DFT results

r²SCAN+rVV10 gives trigonal MoSeS(0001) surface in P-3m1, trigonal (outermost layer S, subsurface Mo) a surface energy of 0.18 J/m².
r²SCAN+U predicts that monoclinic HfV2O6(010) surface in C2/m, monoclinic (outermost layer HfV2O6, subsurface HfV2O6) has a surface energy of 1.06 J/m².
r²SCAN+U predicts that orthorhombic Ba2CrO4(001) surface in Pnma, orthorhombic (outermost layer Ba, subsurface 2 O) has a surface energy of 0.60 J/m².
r2SCAN meta-GGA gives the (10-2) surface plane of monoclinic BaVO2(PO4) in P21/c, monoclinic (outermost layer O, subsurface O) a surface energy of 0.46 J/m².
r2SCAN meta-GGA predicts that monoclinic La3Ag4Si2(40-1) surface in C2/m, monoclinic (outermost layer Ag, subsurface AgSi) has a surface energy of 0.89 J/m².
r²SCAN+rVV10 gives tetragonal KPdPS4(112) surface in P42/mnm, tetragonal (outermost layer a half layer of P, subsurface S) a surface energy of 0.44 J/m².
r²SCAN+rVV10 predicts that rhombohedral CdAlSbS(11-20) surface in R3m, rhombohedral (outermost layer CdAlSbS, subsurface CdAlSbS) has a surface energy of 0.58 J/m².
r2SCAN meta-GGA predicts that monoclinic Sr2Cu2ZrS5(010) surface in C2/m, monoclinic (outermost layer Sr2Cu2ZrS5, subsurface Sr2Cu2ZrS5) has a surface energy of 0.77 J/m².
r2SCAN meta-GGA gives the (010) surface of Ba2NbWN5 in Cmc21 (ending in half a plane of N over N and W) a surface energy of 0.83 J/m².
r2SCAN meta-GGA gives tetragonal La2Cu2In(100) surface in P4/mbm, tetragonal (outermost layer La, subsurface Cu) a surface energy of 1.16 J/m².
r2SCAN meta-GGA predicts that tetragonal Er2Mg2Ru(101) surface in I4/mmm, tetragonal (outermost layer a half layer of Ru, subsurface Mg) has a surface energy of 1.32 J/m².
r2SCAN meta-GGA predicts that orthorhombic BaFeN2(110) surface in Cmce, orthorhombic (outermost layer BaN, subsurface N) has a surface energy of 0.96 J/m².
r2SCAN meta-GGA predicts that tetragonal Mg4InSn5(001) surface in P4/mmm, tetragonal (outermost layer a half layer of In, subsurface Sn) has a surface energy of 0.29 J/m².
r2SCAN meta-GGA predicts that orthorhombic YRhIr(011) surface in Imma, orthorhombic (outermost layer a half layer of Rh, subsurface Y) has a surface energy of 1.98 J/m².
r2SCAN meta-GGA predicts that rhombohedral Ba3(AsO4)2(10-11) surface in R-3m, rhombohedral (outermost layer a half layer of Ba, subsurface Ba and O) has a surface energy of 0.70 J/m².
r2SCAN meta-GGA predicts that the (010) surface of Al2SiO5 in Pnnm (ending in AlO2 (out of AlO4) over half a plane of Si, 2 O (out of AlO4) and O) has a surface energy of 1.44 J/m².
r²SCAN+U gives the (111) surface of wolframite-type NiMoO4 in P2/c (ending in O over O and O) a surface energy of 0.75 J/m².
r²SCAN+rVV10 gives monoclinic CrO2F2(001) surface in P21/c, monoclinic (outermost layer F, subsurface O) a surface energy of 0.17 J/m².
r²SCAN+U+rVV10 predicts that monoclinic Cs5FeO4(010) surface in P21/c, monoclinic (outermost layer Cs, subsurface Cs and Cs) (remark: The ionisation energy lies outside the usual range, so it may be wrong) has a surface energy of 0.24 J/m².
r2SCAN meta-GGA predicts that monoclinic La6Ir2O(010) surface in P21/c, monoclinic (outermost layer La, subsurface La and Ir) has a surface energy of 0.90 J/m².
r2SCAN meta-GGA gives orthorhombic MgHf2O5(001) surface in Cmcm, orthorhombic (outermost layer a half layer of MgO, subsurface O) a surface energy of 1.24 J/m².
r2SCAN meta-GGA predicts that monoclinic CeY3S6(30-1) surface in P21/m, monoclinic (outermost layer S, subsurface 2 S) has a surface energy of 0.65 J/m².
r2SCAN meta-GGA gives wolframite-type MgWO4(110) surface in P2/c, monoclinic (outermost layer 2 O, subsurface MgW) a surface energy of 0.96 J/m².
r2SCAN meta-GGA gives monoclinic Co3In2O8(31-1) surface in C2/m, monoclinic (outermost layer 2 O, subsurface Co) a surface energy of 1.22 J/m².
r2SCAN meta-GGA predicts that NiAs-type CoS(11-20) surface (outermost layer CoS, subsurface CoS) has a surface energy of 0.81 J/m².
r2SCAN meta-GGA predicts that rock-salt HgSe(100) surface (outermost layer HgSe, subsurface HgSe) has a surface energy of 0.27 J/m².
r²SCAN+rVV10 predicts that orthorhombic GeSb2Te4(010) surface in Pbam, orthorhombic (outermost layer Te, subsurface Sb) has a surface energy of 0.20 J/m².
r²SCAN+rVV10 gives orthorhombic SrLaAgSeS2(010) surface in Cmcm, orthorhombic (outermost layer Sr, subsurface 2 S) a surface energy of 0.70 J/m².
r2SCAN meta-GGA gives trigonal Mg2Pd3Cu(0001) surface in P-3m1, trigonal (outermost layer a half layer of Pd, subsurface Mg) a surface energy of 1.45 J/m².
r2SCAN meta-GGA gives the (211) surface of La2Zr2O7 in Fd-3m (ending in half a plane of LaZr over 2 O) a surface energy of 1.64 J/m².
r2SCAN meta-GGA predicts that orthorhombic VWO4(010) surface in Cmmm, orthorhombic (outermost layer O, subsurface VWO2) has a surface energy of 0.92 J/m².
r2SCAN meta-GGA gives the (001) surface of Li5NBr2 in Immm (ending in Br over 2 Li) a surface energy of 0.21 J/m².